- BaCu₂O₄ (No. 88): MACE-MPA-0 (machine-learned potential) C44 29.21 GPa, VRH Poisson's ratio 0.353, aggregate compressional wave velocity V_P 4.852 km/s, S-wave velocity of the polycrystalline material 2.314 km/s, Θ_D (elastic) 322.0 K